Q: What does r2SCAN meta-GGA give for SrRhSb in #14?
A: The surface energy γ of the lowest-energy face in its most stable termination is 0.57 J/m^2 and the work function of the most stable termination of the lowest-energy surface is 2.83 eV.

Task: estimate the r2SCAN+D4 result for Bi₄TeSe₂ in #166.
Answer: surface energy γ of the lowest-energy face in its most stable termination 0.20 J/m^2

Task: estimate the r2SCAN meta-GGA result for CaLaSn₂ in #59.
Answer: surface energy γ of the lowest-energy face in its most stable termination 0.45 J/m^2

Q: What does r2SCAN+rVV10 give for SrGaGe in P63/mmc?
A: The surface energy γ of the lowest-energy face in its most stable termination is 0.74 J/m^2.

Q: What does r2SCAN meta-GGA give for Sc₆S₅ in #12?
A: The surface energy γ of the lowest-energy face in its most stable termination is 0.70 J/m^2 and the work function of the most stable termination of the lowest-energy surface is 2.80 eV.

Q: What does r2SCAN+rVV10 give for Y₆CoBi₂ in #44?
A: The surface energy γ of the lowest-energy face in its most stable termination is 1.02 J/m^2 and the work function of the most stable termination of the lowest-energy surface is 3.22 eV.

Q: What does r2SCAN meta-GGA give for LaRuGe in P4/nmm?
A: The surface energy γ of the lowest-energy face in its most stable termination is 0.42 J/m^2 and the work function of the most stable termination of the lowest-energy surface is 2.22 eV.

Q: What does r2SCAN+rVV10 give for Sc₂AlSi₂ in #127?
A: The surface energy γ of the lowest-energy face in its most stable termination is 1.39 J/m^2 and the work function of the most stable termination of the lowest-energy surface is 4.58 eV.

Task: estimate the r2SCAN+rVV10 result for zinc blende indium(III) arsenide.
Answer: surface energy γ of the lowest-energy face in its most stable termination 0.69 J/m^2

Q: What does r2SCAN+rVV10 give for La₃Sb₂S in #70?
A: The surface energy γ of the lowest-energy face in its most stable termination is 0.67 J/m^2 and the work function of the most stable termination of the lowest-energy surface is 3.16 eV.

Q: What does r2SCAN+rVV10 give for Ti2Bi in I4/mmm?
A: The surface energy γ of the lowest-energy face in its most stable termination is 0.77 J/m^2.

Q: What does r2SCAN meta-GGA give for Mn₃Fe in #47?
A: The surface energy γ of the lowest-energy face in its most stable termination is 1.76 J/m^2 and the work function of the most stable termination of the lowest-energy surface is 4.45 eV.